tetragonal Pb4MgSSe4 [I4mm], +1.6% isotropic strain within the (110) plane by DFT (PBE) → conduction-band effective mass 0.29 m₀
rhombohedral Nb-Cu compound NbCu [R-3m] by PET-OMat-S (machine-learned potential) (remark: without LO-TO splitting) → highest Γ-point phonon frequency 221 cm^-1
orthorhombic In3PAsSb [Imm2], +1.5% biaxial strain parallel to (100), zero out-of-plane strain by DFT (PBE) → mean nearest-neighbor separation 2.706 Å, smallest first-neighbour distance of antimony 2.843 Å, largest Sb–ligand distance in the first coordination shell 2.850 Å
NiO2, sheet, -1.5% biaxial strain in its plane by WC → lowest zone-center optical phonon frequency (negative if imaginary) 496.0 cm^-1
anatase-type SnO2 by MACE-MPA-0+D3(BJ) (machine-learned potential) → energy per atom referenced to the P6222 structure -393.1 meV/atom
rhombohedral perovskite BiAlO3 by PET-OMat-S (machine-learned potential) → volume per atom 11.4 Å3/atom
Cd2ZnCl6 [C2/m], +1.6% biaxial strain in the (010) plane, other dimensions held by DFT (LDA) → E(ε) − E(0) 2.374 meV/atom, average of the two in-plane principal stresses (tension taken as positive) 1.020 GPa
orthorhombic Ta-Ir-Co compound Ta2IrCo5 [Amm2], -1.2% isotropic strain within the (010) plane by DFT (PBEsol) → density of states within about 0.2 eV of the Fermi energy 0.888 states/eV per atom, E(ε) − E(0) 5.988 meV/atom, average of the two in-plane principal stresses (tension taken as positive) -6.440 GPa
trigonal Nb2Ta2TiHfC6 [P3m1] by r²SCAN+SOC → density of states within about 0.4 eV of the Fermi energy 0.288 states/eV per atom
monoclinic yttrium scandium indium nitride YSc4InN6 [Cm], shear strain of +2.4% between the [010] and [001] directions by DFT (PBEsol) → calculated bandgap energy 0.61 eV
rhombohedral Ge9Si [R3m], +2.4% isotropic strain within the (0001) plane by GFN1-xTB (tight binding) (remark: doubtful: the gap is so narrow that the bands may be crossed or inverted) → calculated direct band gap 0.101 eV
tungsten molybdenum oxide WMoO6, sheet, +1% in-plane uniaxial strain perpendicular to the shortest lattice vector by DFT (PBE) → a 3.717 Å, b-axis lattice constant 3.889 Å, mean nearest-neighbor separation 1.784 Å, thickness between the outermost atoms 6.420 Å, smallest first-neighbour distance of oxygen 1.679 Å, largest O–ligand distance in the first coordination shell 2.087 Å
h-BN, -1% isotropic strain within the (0001) plane by rev-vdW-DF2 → a 2.485 Å, unit cell dimension c 6.537 Å, density ρ 2.358 g/cm³, mean nearest-neighbor separation 1.435 Å, smallest first-neighbour distance of boron 1.435 Å, largest B–ligand distance in the first coordination shell 1.435 Å; vs measured: unstrained BN (hexagonal, P63/mmc): a = 2.507 Å, density 2.255 g/cm³ (293 K)
trigonal Zn6Cd2S5Se3 [P3m1] by DFT (PBE) → calculated direct band gap 0.899 eV
tetragonal ZrNbSi2O8 [I-4m2], +3.6% strain applied along the [001] axis by DFT (PBEsol) → a 6.519 Å, unit cell dimension c 6.131 Å, density ρ 4.694 g/cm³, mean nearest-neighbor separation 1.719 Å, smallest first-neighbour distance of zirconium 2.113 Å, largest Zr–ligand distance in the first coordination shell 2.297 Å
WSeTe, sheet, -2.4% biaxial strain in its plane by HSE06@PBE → calculated direct band gap 1.787 eV